Calculated properties

compound  system  method  remark  quadrupole coupling C_Q of ¹⁷O [MHz]
amorphous In-Ga-O with In:Ga = 1:1  O atom (bonded to 2 Ga at 1.80 to 1.83 Å), quenched structure 4, no defects  r2SCAN with semicore states  such values missed their lab check; a learned potential made the glass  -5.55